With DFT-PBEsol, we obtain for monoclinic AlAs2In2P (Pm) (under uniaxial strain of -1% in the [001] direction) a conduction-band effective mass of 0.04 m_e.

With AK13, we obtain for triclinic O11Sb4Ta2 (P-1) (remark: doubtful) a conduction-band effective mass of 1.47 m_e.

With DFT (LDA), we obtain for orthorhombic Al5As5GaSb (Pmm2) a conduction-band effective mass of 0.14 m_e.

Calculations on triclinic Cu2Mo2O7 (P-1) with DFT-PBEsol yield a conduction-band effective mass of 2.28 m_e.

Calculations on rhombohedral AlLaO3 (applied [0001]–[11-20] shear of +1.5%) with DFT-r2SCAN (remark: doubtful: two programs disagree under PBEsol) yield a conduction-band effective mass of 0.64 m_e.

With DFT-r2SCAN, we obtain for double perovskite Ca3O6W (under uniaxial strain of +2.4% in the [100] direction, other dimensions fixed) a conduction-band effective mass of 1.16 m_e.

Calculations on orthorhombic AlAs3Ga4N2 (Imm2) with DFT-r2SCAN yield a conduction-band effective mass of 0.07 m_e.

Calculations on wurtzite GaP (P63mc) (+4.5% shear strain between [1-100] and [0001]) with DFT-HSE06 yield a conduction-band effective mass of 0.29 m_e. Measurements on GaP (F-43m) find an electron mass of 0.25 m_e (n-type, cyclotron mass, B along [100], pulsed-field cyclotron resonance).